According to DFT (r2SCAN), Sc2Y2BaLi2Te6 (space group #166) has an energy of formation of -1.43 eV per atom.
According to r2SCAN+U, iron sesquioxide (Fe2O3) (space group #141) has a density of 4.80 g/cm³ and an energy above competing phases of 53 meV/atom. Experiment gives Fe2O3 (hematite, R-3c) a density of 5.26 g/cm³ (specific gravity).